Computed values

hybrid DFT (HSE06) run on bixbyite In2O3 (#206), N atom occupying an O lattice site neighboring a Ti atom occupying an In lattice site (NO–TiIn), charge +1, spin 1/2, on the In site with 6 O at a mean 2.19 Å, about C1 symmetry, nucleus: In with 5 O at 2.18 to 2.21 Å and 1 N at 2.28 Å, 2.28 Å from the atom with the most spin (remark: this charge is never the stable one; the isotropic part lacks core polarization) finished: smallest-magnitude principal value of the ¹¹⁵In hyperfine tensor = -118 MHz, intermediate-magnitude principal value of the ¹¹⁵In hyperfine tensor = -122 MHz, largest-magnitude principal value of the ¹¹⁵In hyperfine tensor = -125 MHz
DFT (r2SCAN) run on interstitial Ge in amorphous Zr2Al2O7, defect charge +3, energetically preferred site of each cell, arithmetic mean over cells (remark: a learned potential made the glass) finished: Bader charge on the Ge atom = 1.85 e, total spin magnetic moment = 1 Bohr magnetons